Calculations on Y10CdAg (space group I4/mmm) with vdW-DF3-opt1 yield an electronic DOS in a window of about ±0.4 eV centered on the Fermi energy of 1.395 states/eV per atom.